Task: estimate the DFT-PBEsol result for tetragonal PtNi4Si5 (#123).
Answer: near-Fermi-level density of states (DOS, window half-width ≈ 0.2 eV) 0.323 states/eV per atom

Q: What does DFT (r2SCAN) give for orthorhombic HfZrGe2O8 (#47) ((001)-plane biaxial strain: +2%)?
A: The me* is 0.26 m₀.